Relaxed structures from a DFT study of atomic N adsorbed on α-cristobalite SiO2(101) with 4.9 NH2 per nm²

They can include metastable forms and reference structures, such as a clean host or a free molecule. Learned potentials proposed many of the starting structures, and made any amorphous part.

A slab (H24N9O56Si32, net moment 1 μB), relaxed in r2SCAN+rVV10 with the first 40 atoms held:
121
Lattice="12.8567 0 0 -2.0524 12.6918 0 0 0 26" pbc="T T F"
H 7.08 2.814 5
H 3.353 5.987 5
H -0.375 9.16 5
H 8.755 12.333 5
H 1.73 0.184 5.474
H 10.859 3.357 5.474
H 7.132 6.53 5.474
H 3.405 9.703 5.474
O 5.86 1.102 6.332
O 2.133 4.275 6.332
O 11.262 7.448 6.332
O 7.535 10.621 6.332
Si 6.589 2.542 6.355
Si 2.862 5.715 6.355
Si -0.866 8.888 6.355
Si 8.264 12.061 6.355
Si 2.254 0.294 6.843
O 9.267 0.518 6.773
Si 11.383 3.467 6.843
O 5.539 3.691 6.773
Si 7.656 6.64 6.843
O 1.812 6.864 6.773
Si 3.929 9.813 6.843
O 10.941 10.037 6.773
O 0 2.816 6.898
O 9.129 5.989 6.898
O 5.402 9.162 6.898
O 1.675 12.335 6.898
Si 5.232 0.017 7.345
O 2.383 1.84 7.29
Si 1.505 3.19 7.345
O 11.512 5.013 7.29
Si 10.634 6.363 7.345
O 7.785 8.186 7.29
Si 6.907 9.536 7.345
O 4.058 11.358 7.29
O 7.806 2.577 7.414
O 4.078 5.75 7.414
O 0.351 8.923 7.414
O 9.48 12.096 7.414
Si 9.1 1.716 7.849
Si 5.378 4.895 7.843
Si 1.649 8.066 7.85
O 10.408 2.668 7.867
O 6.681 5.848 7.865
O 2.953 9.021 7.865
Si 10.776 11.238 7.851
O -0.773 12.189 7.865
O 5.279 0.639 8.834
O 1.53 3.791 8.85
O 10.68 7.006 8.82
O 6.956 10.181 8.819
O 8.863 1.133 9.335
O 5.179 4.322 9.336
O 1.46 7.495 9.35
O 10.56 10.671 9.348
Si 4.704 0.374 10.31
Si 0.97 3.542 10.345
O 9.362 5.319 10.323
Si 10.117 6.748 10.306
O 5.59 8.512 10.304
Si 6.374 9.926 10.295
O 1.858 11.66 10.326
O 0.246 2.101 10.394
O 3.686 1.565 10.702
O -0.064 4.719 10.73
O 9.066 7.918 10.673
O 5.342 11.11 10.664
O 10.954 0.623 10.835
Si 9.485 1.288 10.821
Si 5.796 4.506 10.819
Si 2.048 7.649 10.848
Si -1.698 10.808 10.844
O 7.26 3.845 10.911
O -0.222 10.154 10.898
O 3.523 7.004 10.951
O 9.609 2.836 11.253
O 5.91 6.055 11.262
O 2.169 9.203 11.299
O -1.568 12.352 11.319
O 5.89 0.398 11.408
Si 12.425 1.007 11.388
O 2.194 3.596 11.414
Si 8.78 4.221 11.36
O 11.339 6.792 11.359
Si 5.041 7.418 11.359
O 7.577 9.938 11.372
Si 1.281 10.552 11.354
Si 3.518 2.751 11.784
O 4.798 3.736 11.835
Si -0.238 5.903 11.827
Si 8.874 9.064 11.806
Si 5.162 12.241 11.813
O 8.518 0.505 11.861
O 1.06 6.878 11.867
O 10.19 10.009 11.867
N 8.965 4.846 12.927
N 5.244 8.071 12.925
N 1.402 11.185 12.947
N 12.213 1.623 12.969
H 8.82 5.835 13.097
H 5.051 9.06 13.055
H 0.829 12.004 13.122
N 3.314 2.005 13.328
N 8.622 8.352 13.336
N 4.92 11.529 13.342
N -0.409 5.222 13.377
H 4.027 1.306 13.512
H 11.623 4.639 13.476
H 1.333 1.647 13.572
H 7.646 8.218 13.577
H 8.686 4.295 13.724
H 4.889 7.543 13.709
H 1.229 10.515 13.685
H 3.961 11.462 13.659
N 0.348 1.718 13.839
H 3.317 2.653 14.107
H 9.142 8.713 14.12
H 5.552 11.746 14.095
H -0.367 5.867 14.153
H 0.156 2.3 14.643

A slab (H24N9O56Si32, net moment 1 μB), relaxed in r2SCAN+rVV10 with the first 40 atoms held:
121
Lattice="12.8567 0 0 -2.0524 12.6918 0 0 0 26" pbc="T T F"
H 7.08 2.814 5
H 3.353 5.987 5
H -0.375 9.16 5
H 8.755 12.333 5
H 1.73 0.184 5.474
H 10.859 3.357 5.474
H 7.132 6.53 5.474
H 3.405 9.703 5.474
O 5.86 1.102 6.332
O 2.133 4.275 6.332
O 11.262 7.448 6.332
O 7.535 10.621 6.332
Si 6.589 2.542 6.355
Si 2.862 5.715 6.355
Si -0.866 8.888 6.355
Si 8.264 12.061 6.355
Si 2.254 0.294 6.843
O 9.267 0.518 6.773
Si 11.383 3.467 6.843
O 5.539 3.691 6.773
Si 7.656 6.64 6.843
O 1.812 6.864 6.773
Si 3.929 9.813 6.843
O 10.941 10.037 6.773
O 0 2.816 6.898
O 9.129 5.989 6.898
O 5.402 9.162 6.898
O 1.675 12.335 6.898
Si 5.232 0.017 7.345
O 2.383 1.84 7.29
Si 1.505 3.19 7.345
O 11.512 5.013 7.29
Si 10.634 6.363 7.345
O 7.785 8.186 7.29
Si 6.907 9.536 7.345
O 4.058 11.358 7.29
O 7.806 2.577 7.414
O 4.078 5.75 7.414
O 0.351 8.923 7.414
O 9.48 12.096 7.414
Si 9.105 1.721 7.849
O 10.41 2.672 7.867
Si 5.375 4.89 7.851
O 6.679 5.845 7.864
Si 1.65 8.064 7.852
O 2.951 9.023 7.865
Si 10.779 11.237 7.854
O -0.773 12.192 7.865
O 5.263 0.676 8.814
O 1.545 3.828 8.822
O 10.67 7.006 8.821
O 6.9 10.181 8.823
O 5.178 4.293 9.34
O 1.461 7.489 9.35
O 8.907 1.16 9.356
O 10.592 10.675 9.359
Si 4.647 0.449 10.277
O 0.176 2.188 10.342
Si 0.946 3.611 10.299
O 9.289 5.366 10.324
Si 10.075 6.781 10.3
Si 6.366 9.925 10.322
O 1.872 11.699 10.321
O 5.603 8.511 10.388
O 3.605 1.618 10.642
O -0.077 4.809 10.635
O 9.059 7.981 10.652
O 5.313 11.114 10.699
Si 5.755 4.476 10.842
Si 9.496 1.359 10.851
Si 2.046 7.654 10.852
Si -1.696 10.85 10.866
O 10.954 0.695 10.983
O 7.23 3.827 10.962
O 3.516 7.014 10.974
O -0.211 10.227 10.99
O 5.875 0.516 11.342
O 9.606 2.905 11.293
O 5.871 6.023 11.261
O 2.154 9.217 11.269
O 7.61 10.022 11.333
O -1.591 12.405 11.3
Si 12.477 1.094 11.397
O 2.15 3.647 11.378
Si 8.736 4.275 11.383
O 11.28 6.801 11.375
Si 5.033 7.406 11.438
Si 1.319 10.593 11.369
Si 5.131 12.344 11.7
Si 3.44 2.759 11.793
Si -0.272 5.935 11.793
Si 8.868 9.114 11.805
O 8.476 0.583 11.862
O 4.768 3.682 11.86
O 1.04 6.887 11.866
O 10.192 10.051 11.886
N 8.933 4.935 12.941
N 1.604 11.242 12.934
N -0.167 1.744 12.96
N 5.237 8.006 12.993
H -0.348 2.737 13.088
H 8.758 5.929 13.07
H 1.339 12.213 13.087
H 5.287 9.041 13.208
H 3.718 11.358 13.241
N 3.199 2.005 13.307
N -0.522 5.189 13.306
N 8.582 8.372 13.312
N 4.699 11.701 13.337
H 2.217 1.86 13.532
H 7.59 8.261 13.513
H 11.362 5.1 13.576
H 12.318 1.224 13.743
H 8.583 4.418 13.734
H 1.3 10.685 13.722
N 5.647 10.71 13.747
H 4.93 7.47 13.79
H 4.645 12.511 13.978
H 3.684 2.393 14.102
H 0.048 5.479 14.085
H 9.038 8.786 14.112

A slab (H24N9O56Si32, net moment 1 μB), relaxed in r2SCAN+rVV10 with the first 40 atoms held:
121
Lattice="12.8567 0 0 -2.0524 12.6918 0 0 0 26" pbc="T T F"
H 7.08 2.814 5
H 3.353 5.987 5
H -0.375 9.16 5
H 8.755 12.333 5
H 1.73 0.184 5.474
H 10.859 3.357 5.474
H 7.132 6.53 5.474
H 3.405 9.703 5.474
O 5.86 1.102 6.332
O 2.133 4.275 6.332
O 11.262 7.448 6.332
O 7.535 10.621 6.332
Si 6.589 2.542 6.355
Si 2.862 5.715 6.355
Si -0.866 8.888 6.355
Si 8.264 12.061 6.355
Si 2.254 0.294 6.843
O 9.267 0.518 6.773
Si 11.383 3.467 6.843
O 5.539 3.691 6.773
Si 7.656 6.64 6.843
O 1.812 6.864 6.773
Si 3.929 9.813 6.843
O 10.941 10.037 6.773
O 0 2.816 6.898
O 9.129 5.989 6.898
O 5.402 9.162 6.898
O 1.675 12.335 6.898
Si 5.232 0.017 7.345
O 2.383 1.84 7.29
Si 1.505 3.19 7.345
O 11.512 5.013 7.29
Si 10.634 6.363 7.345
O 7.785 8.186 7.29
Si 6.907 9.536 7.345
O 4.058 11.358 7.29
O 7.806 2.577 7.414
O 4.078 5.75 7.414
O 0.351 8.923 7.414
O 9.48 12.096 7.414
Si 9.1 1.718 7.848
Si 5.378 4.894 7.845
O 10.409 2.667 7.867
O 6.681 5.848 7.864
Si 1.649 8.064 7.851
O 2.952 9.019 7.866
Si 10.778 11.238 7.852
O -0.774 12.191 7.866
O 5.24 0.65 8.831
O 1.57 3.805 8.838
O 10.676 6.996 8.825
O 6.953 10.177 8.821
O 8.857 1.151 9.341
O 5.182 4.318 9.336
O 1.449 7.48 9.345
O 10.574 10.677 9.355
Si 4.686 0.401 10.323
O 0.197 2.132 10.31
Si 0.971 3.556 10.312
O 9.326 5.313 10.319
Si 10.088 6.739 10.3
O 5.571 8.515 10.304
Si 6.357 9.927 10.294
O 1.865 11.669 10.359
O 3.658 1.576 10.738
O -0.066 4.746 10.65
O 9.057 7.927 10.659
O 5.334 11.118 10.654
Si 9.457 1.299 10.833
Si 5.764 4.503 10.833
Si 2.032 7.629 10.847
O 10.93 0.639 10.869
Si -1.709 10.826 10.86
O 7.23 3.836 10.95
O 3.511 6.995 10.952
O -0.23 10.197 10.96
Si 12.423 1.056 11.334
O 9.588 2.844 11.296
O 5.901 6.057 11.257
O 2.132 9.18 11.294
O -1.622 12.377 11.331
O 5.91 0.435 11.371
O 2.132 3.559 11.44
Si 8.747 4.23 11.375
O 11.293 6.759 11.376
Si 5.028 7.417 11.361
O 7.559 9.936 11.374
Si 1.294 10.561 11.39
O 4.75 3.76 11.838
Si -0.265 5.883 11.795
Si 8.858 9.065 11.8
Si 5.142 12.246 11.806
O 8.511 0.5 11.877
Si 3.489 2.753 11.851
O 1.051 6.829 11.861
O 10.169 10.018 11.868
N 12.493 1.749 12.904
N 8.946 4.889 12.938
N 5.231 8.069 12.926
H 12.338 2.754 12.969
N 1.502 11.156 12.978
H 8.758 5.881 13.055
H 5.036 9.057 13.063
H 1.153 12.087 13.184
N -0.536 5.152 13.31
N 8.602 8.339 13.321
N 4.879 11.508 13.322
H 1.469 1.572 13.528
N 3.465 2.138 13.452
H 11.952 1.287 13.623
H 11.351 5.105 13.601
H 7.628 8.237 13.584
H 3.899 11.429 13.573
H 8.549 4.376 13.713
H 4.885 7.535 13.71
H 1.251 10.531 13.731
N 2.417 1.47 13.921
H 0.08 5.357 14.08
H 9.167 8.631 14.103
H 5.422 11.833 14.107
H 2.467 1.248 14.907

A slab (H24N9O56Si32, net moment 1 μB), relaxed in r2SCAN+rVV10 with the first 40 atoms held:
121
Lattice="12.8567 0 0 -2.0524 12.6918 0 0 0 26" pbc="T T F"
H 7.08 2.814 5
H 3.353 5.987 5
H -0.375 9.16 5
H 8.755 12.333 5
H 1.73 0.184 5.474
H 10.859 3.357 5.474
H 7.132 6.53 5.474
H 3.405 9.703 5.474
O 5.86 1.102 6.332
O 2.133 4.275 6.332
O 11.262 7.448 6.332
O 7.535 10.621 6.332
Si 6.589 2.542 6.355
Si 2.862 5.715 6.355
Si -0.866 8.888 6.355
Si 8.264 12.061 6.355
Si 2.254 0.294 6.843
O 9.267 0.518 6.773
Si 11.383 3.467 6.843
O 5.539 3.691 6.773
Si 7.656 6.64 6.843
O 1.812 6.864 6.773
Si 3.929 9.813 6.843
O 10.941 10.037 6.773
O 0 2.816 6.898
O 9.129 5.989 6.898
O 5.402 9.162 6.898
O 1.675 12.335 6.898
Si 5.232 0.017 7.345
O 2.383 1.84 7.29
Si 1.505 3.19 7.345
O 11.512 5.013 7.29
Si 10.634 6.363 7.345
O 7.785 8.186 7.29
Si 6.907 9.536 7.345
O 4.058 11.358 7.29
O 7.806 2.577 7.414
O 4.078 5.75 7.414
O 0.351 8.923 7.414
O 9.48 12.096 7.414
Si 9.104 1.72 7.847
Si 5.376 4.889 7.848
Si 1.65 8.066 7.85
O 10.409 2.674 7.865
O 6.679 5.846 7.865
O 2.953 9.021 7.866
Si 10.778 11.237 7.853
O -0.774 12.191 7.866
O 5.264 0.657 8.82
O 1.549 3.829 8.822
O 10.682 6.999 8.823
O 6.889 10.186 8.829
O 8.909 1.144 9.342
O 5.176 4.287 9.334
O 1.461 7.496 9.352
O 10.579 10.666 9.352
Si 4.682 0.408 10.297
O 0.22 2.142 10.325
Si 0.967 3.576 10.3
O 9.308 5.322 10.3
Si 10.08 6.743 10.292
O 5.586 8.471 10.302
Si 6.336 9.908 10.322
O 1.879 11.665 10.33
O 9.053 7.933 10.642
O 3.637 1.582 10.66
O -0.075 4.755 10.656
Si 9.508 1.315 10.834
Si 5.776 4.442 10.827
O 5.302 11.062 10.797
O 10.979 0.667 10.936
O 7.247 3.792 10.932
Si 2.022 7.641 10.861
Si -1.704 10.814 10.859
O 3.501 7.016 11.004
O -0.222 10.179 10.96
O 5.909 6.002 11.227
O 9.627 2.865 11.281
O 2.133 9.195 11.324
O -1.587 12.361 11.318
O 5.9 0.456 11.353
Si 12.492 1.06 11.378
O 2.175 3.618 11.373
Si 8.755 4.229 11.359
O 11.276 6.757 11.379
Si 5.048 7.359 11.361
O 7.571 9.939 11.36
Si 1.291 10.586 11.381
O 8.525 0.53 11.85
Si 3.467 2.732 11.797
Si -0.278 5.891 11.801
Si 8.858 9.06 11.797
Si 5.142 12.301 11.84
O 4.789 3.669 11.854
O 1.028 6.851 11.864
O 10.175 10.009 11.87
N -0.171 1.723 12.939
N 8.935 4.897 12.919
N 5.321 7.969 12.945
H 3.658 9.161 12.876
N 1.504 11.24 12.946
H 8.74 5.888 13.037
H -0.366 2.713 13.064
H 1.334 12.236 13.067
N 3.221 2.004 13.322
N -0.529 5.162 13.322
N 8.583 8.316 13.304
N 4.437 8.829 13.443
H 7.603 8.181 13.542
N 4.886 11.804 13.457
H 2.243 1.886 13.568
H 11.355 5.073 13.595
H 12.329 1.2 13.725
H 8.557 4.381 13.701
H 1.112 10.733 13.727
H 3.908 11.758 13.721
H 3.744 2.366 14.104
H 0.051 5.44 14.097
H 9.126 8.597 14.104
H 4.813 9.534 14.064
H 5.416 12.303 14.156

A slab (H24N9O56Si32, net moment 3 μB), relaxed in r2SCAN+rVV10 with the first 40 atoms held:
121
Lattice="12.8567 0 0 -2.0524 12.6918 0 0 0 26" pbc="T T F"
H 7.08 2.814 5
H 3.353 5.987 5
H -0.375 9.16 5
H 8.755 12.333 5
H 1.73 0.184 5.474
H 10.859 3.357 5.474
H 7.132 6.53 5.474
H 3.405 9.703 5.474
O 5.86 1.102 6.332
O 2.133 4.275 6.332
O 11.262 7.448 6.332
O 7.535 10.621 6.332
Si 6.589 2.542 6.355
Si 2.862 5.715 6.355
Si -0.866 8.888 6.355
Si 8.264 12.061 6.355
Si 2.254 0.294 6.843
O 9.267 0.518 6.773
Si 11.383 3.467 6.843
O 5.539 3.691 6.773
Si 7.656 6.64 6.843
O 1.812 6.864 6.773
Si 3.929 9.813 6.843
O 10.941 10.037 6.773
O 0 2.816 6.898
O 9.129 5.989 6.898
O 5.402 9.162 6.898
O 1.675 12.335 6.898
Si 5.232 0.017 7.345
O 2.383 1.84 7.29
Si 1.505 3.19 7.345
O 11.512 5.013 7.29
Si 10.634 6.363 7.345
O 7.785 8.186 7.29
Si 6.907 9.536 7.345
O 4.058 11.358 7.29
O 7.806 2.577 7.414
O 4.078 5.75 7.414
O 0.351 8.923 7.414
O 9.48 12.096 7.414
Si 9.103 1.719 7.852
O 10.408 2.672 7.866
Si 5.376 4.892 7.851
O 6.681 5.846 7.866
Si 1.649 8.065 7.851
O 2.954 9.019 7.865
Si 10.778 11.238 7.851
O -0.774 12.191 7.865
O 5.267 0.654 8.824
O 1.537 3.827 8.824
O 10.667 7 8.824
O 6.941 10.172 8.824
O 8.899 1.154 9.352
O 5.171 4.327 9.352
O 1.448 7.499 9.352
O 10.572 10.673 9.351
Si 4.661 0.425 10.296
O 0.154 2.179 10.329
Si 0.933 3.598 10.297
O 9.283 5.351 10.327
Si 10.062 6.77 10.296
O 5.554 8.526 10.328
Si 6.335 9.943 10.296
O 1.828 11.7 10.326
O 3.64 1.628 10.636
O -0.09 4.798 10.64
O 9.039 7.971 10.637
O 5.314 11.146 10.636
Si 9.461 1.325 10.86
Si 5.735 4.498 10.859
Si 2.008 7.675 10.86
Si -1.722 10.845 10.858
O 10.935 0.682 10.986
O 7.208 3.855 10.983
O 3.481 7.033 10.995
O -0.248 10.201 10.981
O 9.57 2.878 11.3
O 5.845 6.051 11.298
O 2.116 9.23 11.295
O -1.611 12.398 11.299
O 5.856 0.445 11.383
Si 12.455 1.088 11.388
O 2.131 3.621 11.381
Si 8.728 4.26 11.387
O 11.258 6.793 11.382
Si 5.005 7.434 11.388
O 7.532 9.964 11.382
Si 1.27 10.61 11.385
Si 3.437 2.752 11.792
Si -0.292 5.926 11.794
Si 8.838 9.096 11.792
Si 5.111 12.268 11.793
O 8.468 0.537 11.871
O 4.742 3.712 11.871
O 1.012 6.888 11.867
O 10.143 10.057 11.869
N -0.184 1.747 12.948
N 8.944 4.92 12.947
N 5.237 8.09 12.949
N 1.48 11.273 12.945
H -0.368 2.739 13.072
H 8.762 5.914 13.07
H 5.045 9.08 13.084
H 1.309 12.269 13.062
N 3.185 2.004 13.305
N -0.538 5.185 13.31
N 8.591 8.351 13.307
N 4.858 11.519 13.305
H 2.21 1.905 13.569
H 11.346 5.084 13.578
H 7.617 8.252 13.573
H 3.884 11.416 13.569
H 12.309 1.229 13.736
H 8.581 4.404 13.735
H 4.91 7.561 13.744
H 1.1 10.764 13.73
H 3.751 2.29 14.088
H 0.03 5.48 14.089
H 9.16 8.636 14.087
H 5.424 11.801 14.089
N 2.365 8.387 14.28

A slab (H24N9O56Si32, net moment 1 μB), relaxed in r2SCAN+rVV10 with the first 40 atoms held:
121
Lattice="12.8567 0 0 -2.0524 12.6918 0 0 0 26" pbc="T T F"
H 7.08 2.814 5
H 3.353 5.987 5
H -0.375 9.16 5
H 8.755 12.333 5
H 1.73 0.184 5.474
H 10.859 3.357 5.474
H 7.132 6.53 5.474
H 3.405 9.703 5.474
O 5.86 1.102 6.332
O 2.133 4.275 6.332
O 11.262 7.448 6.332
O 7.535 10.621 6.332
Si 6.589 2.542 6.355
Si 2.862 5.715 6.355
Si -0.866 8.888 6.355
Si 8.264 12.061 6.355
Si 2.254 0.294 6.843
O 9.267 0.518 6.773
Si 11.383 3.467 6.843
O 5.539 3.691 6.773
Si 7.656 6.64 6.843
O 1.812 6.864 6.773
Si 3.929 9.813 6.843
O 10.941 10.037 6.773
O 0 2.816 6.898
O 9.129 5.989 6.898
O 5.402 9.162 6.898
O 1.675 12.335 6.898
Si 5.232 0.017 7.345
O 2.383 1.84 7.29
Si 1.505 3.19 7.345
O 11.512 5.013 7.29
Si 10.634 6.363 7.345
O 7.785 8.186 7.29
Si 6.907 9.536 7.345
O 4.058 11.358 7.29
O 7.806 2.577 7.414
O 4.078 5.75 7.414
O 0.351 8.923 7.414
O 9.48 12.096 7.414
Si 9.105 1.72 7.847
Si 10.773 11.238 7.847
O 10.409 2.674 7.865
Si 5.376 4.891 7.852
O 6.68 5.845 7.865
Si 1.649 8.066 7.854
O 2.954 9.019 7.865
O -0.773 12.185 7.867
O 5.293 0.628 8.841
O 1.542 3.819 8.827
O 10.673 7 8.824
O 6.945 10.172 8.824
O 8.901 1.147 9.34
O 5.171 4.318 9.349
O 10.515 10.673 9.338
O 1.457 7.516 9.364
Si 4.679 0.385 10.311
O 0.167 2.15 10.322
Si 0.941 3.571 10.299
O 9.294 5.335 10.313
Si 10.073 6.752 10.296
O 5.594 8.496 10.326
Si 6.362 9.92 10.3
O 1.833 11.665 10.303
O 3.661 1.589 10.648
O -0.081 4.769 10.649
O 9.046 7.943 10.65
O 5.332 11.106 10.668
Si 9.465 1.319 10.845
Si -1.747 10.823 10.83
Si 5.74 4.476 10.856
Si 2.007 7.677 10.879
O -0.277 10.158 10.862
O 10.934 0.662 10.968
O 7.218 3.841 10.97
O 3.488 7.057 11.011
O 9.591 2.872 11.281
O 5.835 6.026 11.305
Si 1.208 10.593 11.337
O -1.613 12.369 11.291
O 5.834 0.363 11.449
Si 12.454 1.062 11.379
O 2.14 3.584 11.382
Si 8.74 4.246 11.375
O 11.271 6.769 11.378
Si 5.023 7.424 11.395
O 2.08 9.228 11.351
O 7.56 9.946 11.379
O 8.45 0.555 11.841
Si 3.446 2.721 11.797
Si -0.283 5.9 11.799
Si 8.853 9.07 11.805
Si 5.138 12.232 11.823
O 4.756 3.675 11.864
O 1.022 6.86 11.873
O 10.161 10.027 11.874
N -0.197 1.72 12.942
N 8.955 4.903 12.936
N 1.244 11.315 12.895
H 1.011 12.307 12.937
N 5.271 8.08 12.952
H -0.382 2.714 13.058
H 8.775 5.896 13.068
H 5.193 9.085 13.076
N 3.168 1.989 13.309
N -0.537 5.162 13.314
N 8.609 8.325 13.32
N 5.089 11.465 13.356
H 2.204 1.972 13.622
H 11.345 5.059 13.576
H 7.631 8.213 13.569
H 0.736 10.83 13.624
H 3.039 11.501 13.64
H 12.263 1.21 13.719
H 8.598 4.38 13.723
H 4.882 7.597 13.747
H 3.817 2.122 14.067
H 0.029 5.447 14.097
H 9.14 8.666 14.106
N 3.97 11.402 14.067
H 4.023 10.833 14.901
